crystal	symmetry	theory	remark	alloy formation enthalpy from the P31m parent compounds TaNbN₂ and TaVN₂ [meV atom⁻¹]
Ta₃Nb₂VN₆	No. 157	AM05	doubtful: it includes the strain energy of another functional's geometry	-2.966